Computed values

1. interstitial O near the interface of SiO2 on the polar faces of Al0.25Ga0.75N, 0.4 Å into the amorphous SiO2 from interface 2, the N face, (000-1), of Al0.25Ga0.75N against SiO2, bonded to 1 N + 1 Si at charge +1, bonded to 1 Al + 1 Ga + 1 Si at charge -2: HSE06 hybrid DFT (remark: one site in one model; this method missed its lab check) isotropic N-14 hyperfine coupling constant of the atom with the largest spin density, charge state -1 35.7 MHz
2. nitrogen dangling bond with three Ga neighbours plus an added Cl atom, near the interface of Si3N4 grown on the polar faces of Al0.25Ga0.75N, d = 1.0 Å into Al0.25Ga0.75N, interface 2: N-polar Al0.25Ga0.75N(000-1)/Si3N4: HSE06 hybrid DFT (remark: one site in one model; the passivant also bonds to other atoms; this method missed its lab check) isotropic N-14 hyperfine coupling constant of the atom with the largest spin density, charge state +1 30.7 MHz
3. single aluminum vacancy near the interface of fully strained Al0.25Ga0.75N on (0001)-oriented GaN, 3.5 Å into the Al0.25Ga0.75N from interface 2, the N-face (000-1) of GaN against Al0.25Ga0.75N, site bonded to 4 N: HSE06 hybrid DFT (remark: one site in one model; this method missed its lab check) isotropic N-14 hyperfine coupling constant of the atom with the largest spin density, charge state 0 12.8 MHz